Computed values

| formula | theory | remark | Em(Co_Nb–V_Nb) along [1-10] [eV] | Em(Co_Nb–V_Nb) along [11-2] [eV] | migration energy of the Co interstitial or interstitialcy along [1-10] [eV] | migration energy of the Co interstitial or interstitialcy along [11-2] [eV] |
|---|---|---|---|---|---|---|
| intergranular diffusion of cobalt along the Σ3(111)[1-10] symmetrical tilt boundary of bcc niobium | RPBE | the same calculation in r2SCAN missed its lab check; the interface's composition is only metastable; a lower structure of the clean boundary exists | 1.78 | 1.80 | 1.81 | 1.81 |